Computed values

elementary reaction Co(acac)3(ads) + O(ads) → Co(CH3C(O)CHC(CH2)O)(acac)2(ads) + OH(ads) on the Co(0001) surface, acac: acetylacetonate by RPBE//rev-vdW-DF2 (remark: the barrier may be far too high, as the path may not begin at the reactant's lowest pose; only an estimate, as no saddle converged) → activation barrier from reactants adsorbed at infinite separation 1.05 eV
aluminum nitride (AlN), Zr-Ge pair (Zr_Al–Ge_Al), in its lowest form at each charge by DFT-r2SCAN (remark: not checked against measurements) → lowest eigenvalue of the elastic dipole tensor in charge state -1, with the Fermi level at the VBM (positive for lattice expansion) 12.7 eV, intermediate principal value of the force dipole tensor (elastic dipole, positive for dilation of the crystal) in the -1 charge state, EF at the valence band top 25.1 eV, most positive principal value of the elastic dipole tensor for charge state -1, Fermi level pinned at the VBM (positive for an expansive defect) 27.8 eV
OH-terminated α-cristobalite SiO2(101) bearing 4.9 single Si–OH groups per square nanometer, N atom (in C6H19N3OTa; bonded to 2 C and Ta; N-C 1.45 to 1.46 Å, N-Ta 2.00 Å) of the adsorbed product of the step O-Ta(NMe2)4* + H2O → O-Ta(NMe2)3(OH)* + HNMe2 (earlier: Ta(NMe2)5 binds at O-H and loses NMe2 as HNMe2), coverage 0.61 per nm² by PBEsol ΔSCF on r2SCAN+rVV10 geometries (remark: not checked against measurements; the product may have lower forms) → N 1s binding energy shift with respect to N bonded to 2 C and Ta in gaseous pentakis(dimethylamido)tantalum, average of 5 such atoms 0.72 eV
SiC (F-43m), N_C at the Si core of the 30° Shockley partial dislocation, Burgers vector 1/6⟨112⟩, line along ⟨110⟩, glide plane (111), core structure: glide set, with its core atoms paired along the line, one defect per 12.3 Å of line by DFT-r2SCAN (remark: this method missed its lab check in Si) → Eb to the dislocation (Eb > 0 attractive), EF − E_VBM = 0.49 eV 0.28 eV, Eb to the dislocation (Eb > 0 attractive), EF − E_VBM = 1.72 eV 0.28 eV